{"formula": "LiGeSbTe3", "sg": "P3m1, no. 156", "xc": "Boltzmann equation in r2SCAN+rVV10", "mean width of the phonons, as a share of their frequency, at 300 K by the Boltzmann equation in r2SCAN [%]": 10.98}
{"formula": "Ca4ZnO5", "sg": "I4, no. 79", "xc": "Boltzmann equation in r2SCAN", "mean width of the phonons, as a share of their frequency, at 300 K by the Boltzmann equation in r2SCAN [%]": 12.50}
{"formula": "Ho2C2Te", "sg": "C2/m, no. 12", "case": "temperature: 300, grain: 1", "xc": "Boltzmann equation in r2SCAN", "mean width of the phonons, as a share of their frequency, at 300 K by the Boltzmann equation in r2SCAN [%]": 1.56, "share of the lattice thermal conductivity that is tunnelling between modes at 300 K by the Boltzmann equation in r2SCAN [%]": 1.00}
{"formula": "Y2SiTe", "sg": "I41/amd, no. 141", "case": "temperature: 300, grain: 20", "xc": "Boltzmann equation in r2SCAN+rVV10", "mean width of the phonons, as a share of their frequency, at 300 K by the Boltzmann equation in r2SCAN [%]": 0.76, "share of the lattice thermal conductivity that is tunnelling between modes at 300 K by the Boltzmann equation in r2SCAN [%]": 1.20}
{"formula": "ZnP4", "sg": "P41212, no. 92", "xc": "Boltzmann equation in r2SCAN+rVV10", "mean width of the phonons, as a share of their frequency, at 300 K by the Boltzmann equation in r2SCAN [%]": 14.20}
{"formula": "Li2Tl2GeTe4", "sg": "Fmm2, no. 42", "xc": "Boltzmann equation in r2SCAN+rVV10", "mean width of the phonons, as a share of their frequency, at 300 K by the Boltzmann equation in r2SCAN [%]": 8.71}
{"formula": "Ag2HgSnTeS3", "sg": "P1", "case": "temperature: 300", "xc": "Boltzmann equation in r2SCAN", "mean width of the phonons, as a share of their frequency, at 300 K by the Boltzmann equation in r2SCAN [%]": 8.93}
{"formula": "Na3Cd2Cl7", "sg": "Cmc21", "xc": "Boltzmann equation in r2SCAN", "mean width of the phonons, as a share of their frequency, at 300 K by the Boltzmann equation in r2SCAN [%]": 12.43}
{"formula": "Rb3SeS2", "sg": "P-62m, no. 189", "xc": "Boltzmann equation in r2SCAN+rVV10", "mean width of the phonons, as a share of their frequency, at 300 K by the Boltzmann equation in r2SCAN [%]": 9.23}
{"formula": "Sn5Te6", "sg": "C2/m, no. 12", "case": "temperature: 300", "xc": "Boltzmann equation in r2SCAN", "mean width of the phonons, as a share of their frequency, at 300 K by the Boltzmann equation in r2SCAN [%]": 3.89}
{"formula": "In2Te", "sg": "P-3m1, no. 164", "xc": "Boltzmann equation in r2SCAN+rVV10", "mean width of the phonons, as a share of their frequency, at 300 K by the Boltzmann equation in r2SCAN [%]": 6.50}
{"formula": "Cu2CdCl4", "sg": "P-42m, no. 111", "xc": "Boltzmann equation in r2SCAN", "mean width of the phonons, as a share of their frequency, at 300 K by the Boltzmann equation in r2SCAN [%]": 24.61}